DFT results

RPBE predicts that migration of Co along a Σ3 [1-10](111) symmetric tilt grain boundary in fcc-Cu (remark: the same calculation in r2SCAN missed its lab check) has an energy of substitutional Co relative to the lowest-energy Co configuration there of 0.00 eV and a substitutional cobalt–copper vacancy pair energy relative to the most stable cobalt state there of 1.01 eV.